Formula  Functional  Remark  Result
ZrO2 in the amorphous state  DD-PBE0 on r2SCAN+rVV10 cells  a learned potential made the glass  calculated HOMO-LUMO gap, band tails counted 5.66 eV
amorphous InGaZnO4 (cooled at 270 K/ps)  DD-RSH-CAM (Thomas-Fermi range)  a learned potential made the glass; this method's gaps are too wide, to judge by measurements; larger cells give narrower gaps  calculated band gap with tail states 4.19 eV
amorphous indium-scandium oxide with a cation ratio of In:Sc = 5:1  HSE06  a learned potential made the glass; not checked against measurements; this method's gaps are too narrow, to judge by measurements on In-Ga-Zn oxides; larger cells give narrower gaps  calculated band gap with tail states 2.43 eV
amorphous indium aluminum zinc oxide with In:Al:Zn = 3:1:2  HSE06  a learned potential made the glass; not checked against measurements; this method's gaps are too narrow, to judge by measurements on In-Ga-Zn oxides; larger cells give narrower gaps  calculated band gap with tail states 2.45 eV
amorphous Ga-Zn oxide (Ga:Zn = 5:1)  DD-RSH-CAM (Thomas-Fermi range)  a learned potential made the glass; this method's gaps are too wide, to judge by measurements; larger cells give narrower gaps  calculated band gap with tail states 5.53 eV
amorphous indium-zinc oxide with a cation ratio of In:Zn = 1:3  DD-PBE0  a learned potential made the glass; larger cells give narrower gaps  calculated band gap with tail states 2.76 eV
amorphous indium-gallium oxide with a cation ratio of In:Ga = 1:2  G0W0@r2SCAN  a learned potential made the glass; larger cells give narrower gaps  calculated band gap with tail states 3.40 eV
hydrogenated amorphous silicon nitride (SiN:H) with 20% H  PBEsol on r2SCAN+rVV10 cells  the glass is a bond-switching model  calculated HOMO-LUMO gap, band tails counted 3.71 eV
amorphous indium-gallium oxide with a cation ratio of In:Ga = 1:1  HSE06  a learned potential made the glass; this method's gaps are too narrow, to judge by measurements; larger cells give narrower gaps  calculated band gap with tail states 2.66 eV
amorphous Sn-Zn oxide (Sn:Zn = 2:1)  HISS  a learned potential made the glass; not checked against measurements; larger cells give narrower gaps  calculated band gap with tail states 3.17 eV
amorphous indium-zinc oxide with a cation ratio of In:Zn = 1:5  HISS  a learned potential made the glass; larger cells give narrower gaps  calculated band gap with tail states 2.93 eV
amorphous indium-magnesium oxide with a cation ratio of In:Mg = 5:1  DD-PBE0  a learned potential made the glass; not checked against measurements; larger cells give narrower gaps  calculated band gap with tail states 2.87 eV
amorphous In-Ga-Zn oxide (In:Ga:Zn = 2:2:1)  r²SCAN  a learned potential made the glass; this method's gaps are too narrow, to judge by measurements; larger cells give narrower gaps  calculated band gap with tail states 1.39 eV
amorphous indium gallium zinc oxide with In:Ga:Zn = 10:1:1  r²SCAN  a learned potential made the glass; this method's gaps are too narrow, to judge by measurements; larger cells give narrower gaps  calculated band gap with tail states 1.03 eV
amorphous In-Ga-Zn oxide (In:Ga:Zn = 1:3:2)  DD-PBE0  a learned potential made the glass; larger cells give narrower gaps  calculated band gap with tail states 3.97 eV
amorphous SiO2 of ordinary density, built by bond switching  DD-PBE0 on r2SCAN+rVV10 cells  the glass is a bond-switching model  calculated HOMO-LUMO gap, band tails counted 10.63 eV